According to PBEsol, antipolar Pbca-ZrO2 with 3.12% of the host cations replaced by germanium and 3.12% by titanium (stress-free, one quasi-random Zr30GeTiO64 cell) (remark: not checked against measurements) has a minimum pseudocubic lattice parameter of 5.008 Å, an intermediate pseudocubic lattice parameter of 5.056 Å and a pseudocubic long-axis length of 5.224 Å.
At the RPBE//r2SCAN+rVV10 level, the etch step *ReO2 + *O → ReO3(g) (the Re is an adatom, and takes O from the terrace) on Re(0001) with 3.8 O per nm² on its terrace (1.05 nm² cell) (remark: not checked against measurements; a higher saddle may lie on the way; the open-shell product is less sure) shows a highest overall barrier between any state and a later state, with the desorption step counted of 3.52 eV.
According to r2SCAN, Ir replacing Al in cubic ordered Ga0.25Al0.75P (space group P-43m, #215) (an ordered alloy) (remark: this charge state isn't settled) has a Bader charge of the Ir atom in charge state 0 of -0.19 e, a Bader charge of the Ir atom in charge state -1 of -0.18 e and a Bader charge of the Ir atom in charge state -2 of -0.31 e.
According to PBEsol, polar orthorhombic (Pca21) ZrO2 with In on 6.25% of the cation sites and compensating vacancies on 1.56% of the O sites ((001) film at -2% biaxial strain, one quasi-random Zr30In2O63 cell, uniform polarization reversal with oxygen crossing the cation planes, through Pbcm) (remark: the same calculation in r2SCAN+rVV10 missed its lab check; real films switch at far lower fields) has an Ec (intrinsic, max. path slope, forward) of 18.3 MV/cm and an intrinsic coercive field for backward switching, from the steepest slope of the energy path of 17.5 MV/cm.
At the PBEsol on r2SCAN+rVV10 geometries level, a shorted capacitor with a tetragonal PbTiO3 (001) ferroelectric layer (P4mm) on SrRuO3(001) and under SrVO3(001), each electrode SrO-terminated at the film (17 cation planes thick, ending in TiO2, cubic perovskite SrRuO3 and cubic perovskite SrVO3 strained to fit the film, abrupt single-domain model, polarized away from the top interface, reached by spontaneous reversal from the opposite polarity) (remark: the same calculation in HSE06 missed its lab check; carriers spilled into the film in r2SCAN+rVV10, so barriers and fields reflect a pinned band edge, not the interface) shows an electron injection barrier at the electrode from which the polarization points away of 0.79 eV, an EC − EF at the interface that the polarisation points towards of -0.26 eV, a Φp (P pointing away from the interface) of 0.82 eV and a hole Schottky barrier height with polarization pointing toward the interface of 1.87 eV.
According to PBEsol ΔSCF on r2SCAN geometries, Si on Ga's site next to Zn on Ga's site in β-Ga2O3 (space group C2/m) (charge 0, on the Ga site with 4 O at 1.84 to 1.87 Å, atom: O with 1 Si at 1.62 Å, 1 Ga at 1.97 Å and 1 Zn at 1.99 Å, 1.6 Å from the defect) (remark: such values missed their lab check) has an O 1s binding energy shift with respect to the corresponding site in the pristine bulk of 0.19 eV and an O 1s BE shift referenced to the mean over O sites in the pristine host of 0.30 eV.
At the rev-vdW-DF2 level, the cleavage of HCOOH* into COOH* and H* on the (0001) face of ruthenium predosed with 1.3 chd per square nanometre (1.59 nm² cell, chd: 1,3-cyclohexadiene) (remark: not checked against measurements; the search may have missed a lower arrangement of the layer) shows a reaction energy at infinite separation of the adsorbed species of -0.82 eV.
At the ωB97X-D3(BJ) level, the gas-phase reaction between SiH(CH3)3 and CH3 yielding Si(CH3)3 and CH4 by abstraction shows a new C–H bond length in the second product of 1.10 Å, a MBO of the newly formed C–H bond in product 2 of 1.00 and a Hirshfeld partial charge q(C) in the second product of -0.17 e.